[r²SCAN+rVV10] CuZn2AlTe4 (I-42m, #121): ΔEf = -0.47 eV per atom
[r2SCAN] Ti5B2C3 (Cmmm, #65): ΔEf = -0.96 eV per atom